Calculated properties

Task: estimate the HSE06 fit to orders result for NiSeO4 (nickel selenate) (#63) (transition: Néel).
Answer: MFA antiferromagnetic ordering temperature T_N by total-energy mapping with the HSE06 hybrid functional 31 K, HSE06 Weiss constant from a fit to ordered spin states -45 K, magnon bandwidth from HSE06 energy mapping 12 meV and magnon velocity from HSE06 energy mapping 6.3 km/s

Q: What does HSE06 fit to orders, Monte Carlo give for LiSr3RuO6 (#167) (transition: Néel)?
A: The Néel temperature TN from a fit to HSE06 energies of magnetic orderings is 42 K.